Computed values

formula; space group; functional; remark; E_mix (ref. FeGe and FePb, both P6/mmm) [meV per atom]
Fe3PbGe2; P6/mmm; WC; doubtful: it includes the strain energy of another functional's geometry; 7.297